Computed values

We ran transition-state theory on r2SCAN+rVV10 on one Mo adatom on Mo(110) with substitutional Pd at x = 0.25 in the first atomic layer (remark: not checked against measurements; the added element's arrangement is assumed; the prefactor is assumed, and may be tenfold off) and found that its exchange rate per path with a surface atom at 25 °C is 5.7e-06 s⁻¹, its exchange rate per path with a surface atom at 100 °C is 0.021 s⁻¹, its exchange rate per path with a surface atom at 250 °C is 250 s⁻¹ and its exchange rate per path with a surface atom at 400 °C is 46000 s⁻¹.
When one Co adatom on Co(0001) with substitutional Ti at x = 0.25 in the first atomic layer is calculated with transition-state theory on RPBE (remark: not checked against measurements; the added element's arrangement is assumed; the prefactor is assumed, and may be tenfold off), the exchange rate per path with a surface atom at 25 °C is 1.7e-09 s⁻¹, the exchange rate per path with a surface atom at 100 °C is 3.4e-05 s⁻¹, the exchange rate per path with a surface atom at 250 °C is 2.7 s⁻¹ and the exchange rate per path with a surface atom at 400 °C is 1400 s⁻¹.